compound, space group, method, remark, E_f [eV atom⁻¹]
Cu4BeO6, "R-3m, no. 166", optB88-vdW, doubtful, -0.95